zirconium rhodium antimonide Zr10RhSb5 (I422, no. 97); r2SCAN; net moment: 0.00 μB per atom
barium indium oxide Ba4InO (Cmcm, no. 63); vdW-DF-cx (remark: the magnetic order is undecided); net moment: 0.18 μB per atom
AgCuZnSiTe4 (I-4, no. 82); r2SCAN; net moment: 0.00 μB per atom
barium gold silicide BaAu5Si2 (Pnma, no. 62); r2SCAN; net moment: 0.00 μB per atom